formula, space group, system, functional, remark, result
CrAl, Fd-3m, -, HSE06, -, calculated band gap 0.0 eV
LiNbO3-type ZnGeO3, R3c, at 4.5 GPa, LDA, -, calculated smallest direct gap 1.963 eV
TlCdCrBr6, P312, -, HSE06, doubtful: it includes the strain energy of another functional's geometry, energy of formation -1.1 eV/atom
MnFePtNi, Pmmm, at 1.5 GPa, BLYP, -, calculated band gap 0.0 eV
tetragonal Zr₂MoGe₂, P4/mbm, -, PBEsol, without LO-TO splitting, top optical phonon 300 cm-1
tetragonal PtAg₃, I4/mmm, -, PET-OMat-S (machine-learned potential), -, volume 17 Å³/atom
Zr3Zn4Si2, P-62m, -, OFR2, -, volume 16 Å³/atom
monoclinic Mn₇In₂O₆, C2/m, -, PET-OMat-S (machine-learned potential), -, volume 15 Å³/atom
W₂S₃Te, -, free-standing 2D crystal, GAM, -, hole mass (harmonic mean over directions) 0.564 m_e
monoclinic Hf₂PtSi₂, C2/m, lattice parameters set to Hf₂NiSi₂ values, PET-OMat-S (machine-learned potential), -, bulk modulus 234 GPa
monoclinic Mg₂Al₂ZnS₆, C2/m, -, r2SCAN, -, density 3.064 g/cm³; mean distance to the nearest neighbour 2.415 Å; lattice constant a 6.073 Å; lattice constant b 10.83 Å; lattice constant c 6.263 Å; β of the conventional cell 108.6 °
tetragonal Er₂CuO₄, I4/mmm, -, r2SCAN, -, net moment 0.8 μB/atom